DFT results

We ran HSE06 on ordered Co<sub>3</sub>Ga<sub>2</sub>Sn<sub>1.5</sub>Ge<sub>0.5</sub> (C2) and found that its net magnetization is 0.37 μ_B/atom.

We ran AM05+U on ordered Ba<sub>0.5</sub>Sr<sub>1.5</sub>CuSi<sub>2</sub>O<sub>7</sub> (Cm) and found that its net magnetization is 0.08 μ_B/atom.

When Pd<sub>3</sub>Ni<sub>2</sub> (001) (C2/c) (8.6 Å film) is calculated with r2SCAN, the net magnetization is 0.59 μ_B/atom.

When a thin film exposing the (110) face of Ti<sub>4</sub>RhAg (about 8 Å thick, with Au for the outermost Rh) is calculated with r2SCAN, the net magnetization is 0.34 μ_B/atom.

When PdNiF<sub>6</sub> (10-10) (R-3) (5.7 Å film) is calculated with r2SCAN+rVV10, the net magnetization is 0.15 μ_B/atom.

When Fe<sub>8</sub>Al<sub>2</sub>Si (100) (C2/m) (5.0 Å film) is calculated with PBEsol, the net magnetization is 1.67 μ_B/atom.

We ran PBEsol+D3(BJ) on LiUN<sub>2</sub> (I4<sub>1</sub>/amd) and found that its net magnetization is 0.25 μ_B/atom.

We ran LDA on a thin film exposing the (11-20) face of Ir<sub>2</sub>CoAl (about 8 Å thick) and found that its net magnetization is 0.27 μ_B/atom.

When LaCr<sub>2</sub>P<sub>2</sub> (I4/mmm) is calculated with r2SCAN, the net magnetization is 0.94 μ_B/atom.

We ran HSE06 on Mn<sub>2</sub>Fe<sub>3</sub>Al<sub>3</sub> (010) (Immm) (7.9 Å film) and found that its net magnetization is 1.65 μ_B/atom.

When FeCoPt<sub>4</sub>Ni<sub>4</sub> (110) (P4mm) (5.6 Å film) is calculated with r2SCAN, the net magnetization is 1.05 μ_B/atom.

We ran r2SCAN+rVV10 on CaCoNiGe<sub>2</sub> (100) (I-4m2) (7.9 Å film) and found that its net magnetization is 0.21 μ_B/atom.